First-principles data

Crystal	Symmetry	Functional	Result
tetragonal BaRhSn2Ge	#107	r2SCAN	zz component of the Ba electric-field-gradient tensor in its principal axis system 2.96 ×10²¹ V/m²; Ba quadrupolar asymmetry parameter η_Q 0.00; magnitude of the Ba quadrupole coupling constant 16.9 MHz; highest nuclear quadrupole resonance frequency of barium 8.45 MHz; zz component of the Rh electric-field-gradient tensor in its principal axis system -0.68 ×10²¹ V/m²; Rh quadrupolar asymmetry parameter η_Q 0.00
monoclinic NaV(HPO4)2	#15	r2SCAN+U	zz component of the P electric-field-gradient tensor in its principal axis system 2.38 ×10²¹ V/m²; P quadrupolar asymmetry parameter η_Q 0.60
triclinic C8H24F6N7NiP	#2	r2SCAN+rVV10 shifted to the HSE06 gap	index of refraction at 589 nm for light polarized 9° from the c-axis 1.52; refractive index at 589 nm in a direction 19° from the b axis 1.54; refractive index nearly perpendicular to (100) at a wavelength of 589 nm 1.70
monoclinic ordered Sr0.75Ca0.25TiO3	#5	r2SCAN shifted to the HSE06 gap	refractive index along the b axis at 589 nm 2.30; index of refraction at 589 nm for light polarized 41° from the c-axis 2.31; index of refraction at 589 nm along a principal axis tilted 22° from a 2.31